GFN1-xTB (tight binding) gives Ag1 Br2 Cu1 (No. 156) (biaxially strained by +1.5% in the (0001) plane) a cell volume per atom of 28.1 Å³ per atom. GGA-PBE predicts that Ba2 S6 Ti1 V1 (No. 164) (biaxially strained by -1% in the (0001) plane) has a cell volume per atom of 22.2 Å³ per atom.